DFT results

When neutral Zn on the Si site (site 3 of 3) in Ca2Pt3ZnSi4 (P-4m2) (40-site supercell, all Δμ = 0 relative to the elemental phases) is calculated with OFR2 (remark: doubtful: it includes the strain energy of another functional's geometry), the ΔEf is 0.6 eV.

When a neutral missing W atom (site 1 of 2) in TaNbW2Co12 (P3m1) (48-site supercell, all Δμ = 0 relative to the elemental phases) is calculated with DFT-LDA (remark: doubtful: it includes the strain energy of another functional's geometry), the ΔEf is 5.1 eV.

When a neutral native K interstitial in KCu3Se2 (C2/m) (36-site supercell, all Δμ = 0 relative to the elemental phases) is calculated with HSE06 hybrid DFT (remark: doubtful: it includes the strain energy of another functional's geometry), the ΔEf is 2.3 eV.

We ran rev-vdW-DF2 on a neutral missing Ge atom (site 6 of 7) in Ge13C (I-4m2) (28-atom simulation cell, C-rich chemical potentials) (remark: doubtful: it includes the strain energy of another functional's geometry) and found that its ΔEf is 1.9 eV.

When neutral Tl on the Pb site in Tl2PbHfSe4 (C2/c) (32-site supercell, all Δμ = 0 relative to the elemental phases) is calculated with TM (remark: doubtful: it includes the strain energy of another functional's geometry), the ΔEf is 0.9 eV.

We ran HSE06 hybrid DFT on a neutral missing Si atom (site 7 of 14) in GeSi7 (R3m) (48-atom simulation cell, Ge-rich chemical potentials) (remark: doubtful: it includes the strain energy of another functional's geometry) and found that its ΔEf is 3.5 eV.

When neutral Zr on the Ga site in Zr2PtGa2 (P4/mbm) (30-site supercell, all Δμ = 0 relative to the elemental phases) is calculated with r2SCAN meta-GGA, the ΔEf is 2.8 eV.

We ran MACE-MPA-0 (machine-learned potential) on a neutral missing Ru atom (site 1 of 3) in Ru3IrCu2Al6 (P4mm) (48-site supercell, all Δμ = 0 relative to the elemental phases) and found that its ΔEf is 1.1 eV.